First-principles data

amorphous In-Ga-Zn oxide (In:Ga:Zn = 3:2:1), In atom (bonded to 6 O; 2.09 Å from the defect) at an O vacancy (charge +2; the missing O was bonded to 1 In and 2 Ga; nearest metals Ga at 1.9 Å, Ga at 2.1 Å, In at 2.1 Å, In at 3.3 Å and Ga at 3.5 Å); DFT-r2SCAN (remark: such values missed their lab check, which had only other elements; a learned potential made the glass; includes a lasting rearrangement of the glass); quadrupole coupling C_Q of ¹¹⁵In: 208 MHz; field-gradient asymmetry η: 0.50
amorphous oxide with a metal composition of In:Ga:Zn = 4:1:1, In atom (bonded to 6 O; 3.81 Å from the defect) at two interstitial H from a split H2 (charge 0; as one H on metal and a hydroxyl; the metals nearest to either H are In at 1.8 Å, In at 2.6 Å, In at 2.6 Å, In at 2.6 Å and In at 2.7 Å); HSE06 on r2SCAN geometries (remark: such values missed their lab check, which had only other elements; a learned potential made the glass); quadrupole coupling C_Q of ¹¹⁵In: -119 MHz